Calculated properties

Al3VO6 (aluminum vanadium oxide) (P1) / r2SCAN+U / net moment 0.0 μB/atom
MnFeAs2 (manganese iron arsenide) (C2/m) / r²SCAN / net moment 1.5 μB/atom
Mn-Al compound Mn9Al (P4/nmm) / r²SCAN / net moment 0.0 μB/atom
La2SnSe (lanthanum tin selenide) (R-3m) / r²SCAN / net moment 0.0 μB/atom
Y16PtSi11 (P-4) / r²SCAN / net moment 0.0 μB/atom
BaClCuSe (P4/nmm) / r²SCAN / net moment 0.0 μB/atom
BaLaZr2AsO5 (P4/nmm) / r²SCAN / net moment 0.0 μB/atom
CuV2O5 (P-1) / r²SCAN (remark: the magnetic order is undecided) / net moment 0.1 μB/atom
Li3Nb6O11 (lithium niobium oxide) (P-3m1) / r²SCAN (remark: the magnetic order is undecided) / net moment 0.1 μB/atom
Pb15NiS32 (I4) / HSE / net moment 0.0 μB/atom
BiGe2Rh5 (Pbam) / r2SCAN+rVV10 / net moment 0.0 μB/atom
TiNb2WO10 (titanium niobium tungsten oxide) (P21/m) / rev-vdW-DF2 / net moment 0.0 μB/atom
AlDyGaO6Y (P-1) / r²SCAN (remark: 4f moments left out) / net moment 0.0 μB/atom
ZnCN2 (I-42d) / HSE / net moment 0.0 μB/atom
Pt-Ag-Ga compound Pt4Ag4Ga (P-3m1) / r²SCAN / net moment 0.0 μB/atom
Bi2Si4O11 (P1) / r²SCAN / net moment 0.0 μB/atom